DFT-r2SCAN gives a S substitutional on Ge in zincblende Ge0.5Si0.5 (ordered cell, neutral defect) (remark: rough, as its electronic state depends on the k-points; rough, as a distortion around the defect is nearly unstable; sensitive to a small gap between the defect's levels) a bond-stretching force constant k between S and its nearest Si neighbor of 2.3 eV/Å² and a k_stretch(S–Si) for the 2nd–4th closest Si atoms to S of -0.1 eV/Å².